| crystal | symmetry | theory | spin magnetic moment of Fe [μB] | spin magnetic moment of Co [μB] |
|---|---|---|---|---|
| inverse Heusler Fe2CoSi | F-43m | HSE06+D3 | 3.00 | 1.49 |